Simulation summary

trigonal SrPtTeO6 (#149) / MACE-MPA-0 (machine-learned potential) / formation energy from the elements -1.61 eV/atom
RhNi7 (Fm-3m) / r2SCAN / formation energy from the elements 0.01 eV/atom
Pb2HgSSe2 (P3m1) / r2SCAN+SOC / formation energy from the elements -0.33 eV/atom
rhombohedral HgSc4Sb4S (#160) / r2SCAN / formation energy from the elements -0.61 eV/atom